DFT results

cubic TiRh3 (space group Pm-3m) was studied in r²SCAN, where its titanium 3d occupation number per atom equals 2.7, its titanium 3d band centre (filled states only, Fermi level at zero) equals -2.37 eV, its rhodium 4d occupation number per atom equals 8.2 and its rhodium 4d band centre (filled states only, Fermi level at zero) equals -2.83 eV.

Within r²SCAN, rhombohedral BaNiIr2 (space group R3m) is found to have a barium 5p occupation number per atom of 6.0, a barium 5p band centre (filled states only, Fermi level at zero) of -13.36 eV, a nickel 3d occupation number per atom of 8.8, a nickel 3d band centre (filled states only, Fermi level at zero) of -1.58 eV, an iridium 5d occupation number per atom of 8.0 and an iridium 5d band centre (filled states only, Fermi level at zero) of -2.96 eV.

VAs (space group Cmcm) was studied in r²SCAN, where its net magnetization equals 0.00 μB per atom.

orthorhombic La2PtSi3 (space group Fmmm) was studied in r²SCAN, where its shear modulus equals 65.2 GPa, its Young modulus equals 161 GPa, its Poisson's ratio ν equals 0.24, its ρ_calc equals 7.00 g/cc, its hydrostatic bulk modulus equals 99.0 GPa and its A^U equals 0.17.

cubic Y2CuAu (space group Fm-3m) was studied in r²SCAN (remark: metallic, and in good metals electrons carry most of the heat), where its electronic thermal conductivity at 300 K from the Wiedemann–Franz law (PBEsol) equals 26 W/m·K, its K/μ equals 2.43, its longitudinal wave speed cL equals 4.01 km/s, its transverse sound velocity equals 2.07 km/s, its average sound speed v_avg equals 2.32 km/s, its θD equals 246 K and its κ_min equals 0.58 W/m·K.

Within HSE06, BaZnMo2O8 (space group P-3m1) is found to have a theoretical Eg of 5.73 eV.

Within r²SCAN, orthorhombic Sr2GaSn3 (space group Pmm2) is found to have an average Bader charge of Sr of 1.39 e, an average Bader charge of Ga of -0.52 e and an average Bader charge of Sn of -0.75 e.

BaLaAgS3 (space group Pnma) was studied in r2SCAN+rVV10 shifted to the HSE06 gap, where its index of refraction along a at a wavelength of 589 nm equals 2.54, its refractive index along the b axis at 589 nm equals 2.59 and its nc(589 nm) equals 2.51.

HfZrBiSb (space group P-6m2) was studied in r2SCAN+rVV10, where its mean ε2 over 800–2500 nm (interband only, no Drude term) equals 33.

Tm2Os3Ga10 (space group P4/mbm) was studied in r²SCAN, where its gallium 4p occupation number per atom equals 2.1 and its gallium 4p band centre (filled states only, Fermi level at zero) equals -3.92 eV.

Within r2SCAN+rVV10, monoclinic C6H4Cl2CuN2 (space group P21/c) is found to have a 46 component of the elastic stiffness tensor in Voigt notation of 2.4 GPa.

Within r²SCAN, La3Fe2Sn4 (space group C2/m) is found to have a 46 component of the elastic stiffness tensor in Voigt notation of 2.5 GPa.